r2SCAN+rVV10 run on bare Ru(0001) slab, reaction HfCl4 → HfCl3* + Cl* at a full inhibitor layer of 3-hexyne (bound by hexyne → C6H9* + ½ H2; 3.2 per nm²), 1.57 nm² cell (remark: not checked against measurements; an unconfirmed saddle) finished: transition-state energy referenced to the reactants at infinite separation = 0.48 eV, activation barrier from the adsorbed state = 0.96 eV, transition-state destabilization by the inhibitor (positive if raised), inhibited minus uninhibited surface at their respective best sites = 3.29 eV
rev-vdW-DF2//r2SCAN+rVV10 run on amorphous Al2O3 with 7.2 OH per nm², reaction O-[C4H12NSi]* + AlMe3 → O-AlMe2* + [C4H12NSi]Me (AlMe3 = trimethylaluminium) at a full inhibitor layer of bis(dimethylamino)dimethylsilane (bound by SiMe2(NMe2)2 + H* → SiC4H12N* + C2H7N; 1.8 per nm²), 1.11 nm² cell (remark: not checked against measurements; from a constrained structure, not a true saddle; one patch of a glass that a learned potential made; the slab has a lower form) finished: transition-state energy referenced to the reactants at infinite separation = 0.47 eV, activation barrier from the adsorbed state = 1.94 eV
r2SCAN on r2SCAN+rVV10 geometries run on standard-density a-SiO2 network prepared by the bond-switch technique, reaction Si-O + HF → Si-F + H-O of one molecule with one Si-O bond, at one 1.61 Å bond picked as typical, with the attacked Si bonded to 4 O, and the leaving O to 2 Si at an angle of 141° to the bond (remark: barely checked against measurements; the glass is a bond-switching model; probably about 0.2 eV too low, to judge by coupled cluster on molecules; the highest of 2 saddles) finished: E(TS) − E(free molecule) − E(empty glass) = 1.31 eV, activation barrier ΔE‡ referenced to the molecule's most stable precursor state at the bond = 1.51 eV
r2SCAN+rVV10 run on bare W(110) slab, reaction [C8H20NSi]* + Hf(NMe2)4 → NMe2* + [C8H20NSi]Hf(NMe2)3* (Hf(NMe2)4 = tetrakis(dimethylamido)hafnium) at a full inhibitor layer of butyl(dimethylamino)dimethylsilane (bound by SiMe2(nBu)(NMe2) → SiC8H20N* + ½ H2; 2.0 per nm²), less one molecule per cell,, 1.48 nm² cell (remark: not checked against measurements; an unconfirmed saddle) finished: transition-state energy referenced to the reactants at infinite separation = 1.17 eV, activation barrier from the adsorbed state = 2.04 eV
ωB97M-V//r2SCAN+rVV10 run on a-Si3N4 surface bearing 4.3 NH2 groups and 4.3 NH groups per nm², reaction [C2H3O2]* + Mo(MeCp)(CO)2(NO) → [C2H3O2]Mo(MeCp)(CO)(NO)* + CO (Mo(MeCp)(CO)2(NO) = dicarbonyl(methylcyclopentadienyl)(nitrosyl)molybdenum) at a full inhibitor layer of acetic acid (bound by AcOH + NH2* → C2H3O2* + NH3; 4.3 per nm²), less one molecule per cell,, 1.16 nm² cell (remark: not checked against measurements; its edge-sharing tetrahedra may be unusually reactive; one patch of a glass that a learned potential made; the slab has a lower form) finished: transition-state energy referenced to the reactants at infinite separation = 0.64 eV, activation barrier from the adsorbed state = 1.61 eV, ΔE, separated reactants → adsorbed products = 0.06 eV, ΔE_rxn (separated reactants → separated products) = 0.35 eV
r2SCAN+rVV10 run on OH-terminated amorphous HfO2 (6.7 OH nm⁻²), reaction O-[C4H12NSi]* + HfCpCl3 → O-Hf(C5H5)Cl2* + [C4H12NSi]Cl (HfCpCl3 = trichloro(cyclopentadienyl)hafnium) at a full inhibitor layer of bis(dimethylamino)dimethylsilane (bound by SiMe2(NMe2)2 + H* → SiC4H12N* + C2H7N; 1.7 per nm²), less one molecule per cell,, 1.19 nm² cell (remark: not checked against measurements; one patch of a glass that a learned potential made) finished: transition-state energy referenced to the reactants at infinite separation = 1.09 eV, activation barrier from the adsorbed state = 2.40 eV, ΔE, separated reactants → adsorbed products = -0.50 eV, ΔE_rxn (separated reactants → separated products) = 0.31 eV